Calculated properties

r2SCAN+rVV10 predicts that K3TaF8 (potassium octafluorotantalate(V)) in No. 186 has a total magnetic moment per atom of 0.00 μ_B/atom.
DFT-r2SCAN gives a (010) slab of Mg2NiO4 in No. 65 (spin-paired calculation) a surface energy per unit area of 1.32 J m-2.